DFT results

r²SCAN gives Cu8Ge2As in Immm a ⟨q_Bader⟩(Cu) of 0.10 e, a ⟨q_Bader⟩(Ge) of -0.18 e and a ⟨q_Bader⟩(As) of -0.48 e. r2SCAN+rVV10 predicts that Sr₃CaIr in C2/c has a ⟨q_Bader⟩(Sr) of 0.77 e, a ⟨q_Bader⟩(Ca) of 0.62 e and a ⟨q_Bader⟩(Ir) of -2.94 e. r²SCAN gives FePSe in P2₁/c a ⟨q_Bader⟩(Fe) of 0.47 e, a ⟨q_Bader⟩(P) of -0.11 e and a ⟨q_Bader⟩(Se) of -0.36 e. r²SCAN predicts that Sc₄GaTeSe₂ in P2/m has a ⟨q_Bader⟩(Sc) of 1.56 e, a ⟨q_Bader⟩(Ga) of -1.88 e, a ⟨q_Bader⟩(Te) of -1.39 e and a ⟨q_Bader⟩(Se) of -1.49 e. r²SCAN gives HfPdPtGa in F4̄3m a ⟨q_Bader⟩(Hf) of 1.86 e, a ⟨q_Bader⟩(Pd) of -0.77 e, a ⟨q_Bader⟩(Pt) of -1.47 e and a ⟨q_Bader⟩(Ga) of 0.38 e. r²SCAN predicts that Pd₂Si in P4/nmm has a ⟨q_Bader⟩(Pd) of -0.42 e and a ⟨q_Bader⟩(Si) of 0.85 e. r²SCAN gives Ca₂Pt₃AuAl₄ in P4̄m2 a ⟨q_Bader⟩(Ca) of 1.45 e, a ⟨q_Bader⟩(Pt) of -2.85 e, a ⟨q_Bader⟩(Au) of -1.71 e and a ⟨q_Bader⟩(Al) of 1.83 e. r2SCAN+U+rVV10 predicts that CsYCoBr₆ in C2 has a ⟨q_Bader⟩(Cs) of 0.88 e, a ⟨q_Bader⟩(Y) of 2.10 e, a ⟨q_Bader⟩(Co) of 1.16 e and a ⟨q_Bader⟩(Br) of -0.69 e. r²SCAN gives BaAg₂InSn in Imm2 a ⟨q_Bader⟩(Ba) of 1.29 e, a ⟨q_Bader⟩(Ag) of -0.42 e, a ⟨q_Bader⟩(In) of 0.04 e and a ⟨q_Bader⟩(Sn) of -0.48 e. r²SCAN predicts that Na2Ca3Ta2O9 in R32 has a ⟨q_Bader⟩(Na) of 0.89 e, a ⟨q_Bader⟩(Ca) of 1.58 e, a ⟨q_Bader⟩(Ta) of 2.89 e and a ⟨q_Bader⟩(O) of -1.37 e. r²SCAN gives TiTa₂Cr in P4/mmm a ⟨q_Bader⟩(Ti) of 0.92 e, a ⟨q_Bader⟩(Ta) of -0.30 e and a ⟨q_Bader⟩(Cr) of -0.33 e. r²SCAN gives Ta₂Nb₃In in P4/mmm a ⟨q_Bader⟩(Ta) of -0.07 e, a ⟨q_Bader⟩(Nb) of 0.24 e and a ⟨q_Bader⟩(In) of -0.60 e. r²SCAN gives Ca₄Ag in I4̄2d a ⟨q_Bader⟩(Ca) of 0.91 e and a ⟨q_Bader⟩(Ag) of -2.89 e. r²SCAN gives SrSnGe in P3m1 a ⟨q_Bader⟩(Sr) of 1.37 e, a ⟨q_Bader⟩(Sn) of -0.40 e and a ⟨q_Bader⟩(Ge) of -0.97 e. r²SCAN gives Rh₂Pd₁₃ in P1̄ a ⟨q_Bader⟩(Rh) of 0.15 e and a ⟨q_Bader⟩(Pd) of -0.02 e. r²SCAN gives La₂Au₃Zn in Fmmm a ⟨q_Bader⟩(La) of 1.61 e, a ⟨q_Bader⟩(Au) of -1.06 e and a ⟨q_Bader⟩(Zn) of -0.05 e.